Computed values

| crystal | symmetry | case | theory | remark | S at carrier concentration 1e+18 cm⁻³ and T = 300 K [uV/K] | S at carrier concentration 1e+19 cm⁻³ and T = 300 K [uV/K] | S at carrier concentration 1e+20 cm⁻³ and T = 300 K [uV/K] | S at carrier concentration 1e+21 cm⁻³ and T = 300 K [uV/K] |
|---|---|---|---|---|---|---|---|---|
| Sb2S3 | P-1, triclinic | hole transport | HSE06 + spin-orbit coupling | - | 566 | 368 | 178 | 44 |
| CdPtF6 | R-3, rhombohedral | electrons in the conduction band | r²SCAN + spin-orbit coupling | - | -714 | -516 | -320 | -136 |
| La3Ga4Cl | I4/mcm | holes | r²SCAN + spin-orbit coupling | The undoped crystal's own electrons and holes change the coefficient by 10 μV/K or more up to 10²¹ per cm³ at 300 K, up to 10²¹ at 600 K and up to 10²¹ at 900 K, and the second set's often at heavier doping and lower temperature too. Those values, of which some even have their sign reversed, hang on the overlap, and on giving electrons and holes the same relaxation time. r2SCAN can close a real gap. HSE06 gives these bands no gap | -4 | -4 | -4 | -3 |
| K2La2Ti3O10 | I4/mmm | holes | r²SCAN + spin-orbit coupling | - | 764 | 565 | 367 | 174 |
| BaCa2Y6O12 | P-6, hexagonal | hole transport | HSE06 + spin-orbit coupling | The holes are so heavy that they may hop rather than move in bands, which the calculation assumes | 744 | 546 | 350 | 165 |
| SiAs4Se8 | F-43m | holes | HSE06 + spin-orbit coupling | - | 561 | 365 | 189 | 56 |
| BaSc2F8 | C2/m, monoclinic | hole transport | r²SCAN + spin-orbit coupling | The holes are so heavy that they may hop rather than move in bands, which the calculation assumes | 824 | 625 | 427 | 226 |
| SrTa4O11 | P6322 | electrons | HSE06 + spin-orbit coupling | - | -612 | -415 | -226 | -73 |
| VN | I41md, tetragonal | hole transport | r²SCAN + spin-orbit coupling | The undoped crystal's own electrons and holes change the coefficient by 10 μV/K or more up to 10¹⁹ per cm³ at 300 K, up to 10²⁰ at 600 K and up to 10²⁰ at 900 K, and the second set's often at heavier doping and lower temperature too. Those values hang on the gap, and on giving electrons and holes the same relaxation time. r2SCAN usually makes a gap too narrow. HSE06 gives these bands a gap of 0.34 eV | 107 | 162 | 78 | 31 |
| Ba4ZrTi3O12 | R-3m, rhombohedral | hole transport | r²SCAN + spin-orbit coupling | - | 640 | 442 | 247 | 88 |
| AgAuTe | C2/m, monoclinic | hole transport | HSE06 + spin-orbit coupling | - | 5 | 5 | 6 | 14 |
| Ba3ZnO4 | R-3c, rhombohedral | hole transport | HSE06 + spin-orbit coupling | - | 662 | 465 | 273 | 108 |